Calculated properties

DFT (PBEsol) gives neutral Tiᵢ in tetragonal ScZrTi₂P₂ in I4mm, No. 107 (vs. pure elements, 30 atoms/cell) a defect formation energy of 5.3 eV.